| Compound | Space group | System | Theory | Result |
|---|---|---|---|---|
| MnPS3 (manganese phosphorus trisulfide) | C2/m | +1.5% [010] uniaxial strain | rev-vdW-DF2 | longest distance from P to its first shell of neighbours 2.208 Å; mean transverse strain -0.366 % |
| As1 In3 P2 | Imm2 | +4.5% [100] uniaxial strain | DFT (PBE) | longest distance from P to its first shell of neighbours 2.632 Å; mean transverse strain -1.181 % |
| CuGaPCl | I212121 | -1% biaxial strain in the (001) plane | DFT (PBE) | longest distance from P to its first shell of neighbours 2.298 Å; strain normal to the (001) plane 0.555 % |
| Ba1 Fe2 I2 P2 | Immm | -0.5% [100] uniaxial strain | DFT (PBEsol) | longest distance from P to its first shell of neighbours 2.091 Å; mean transverse strain 0.200 % |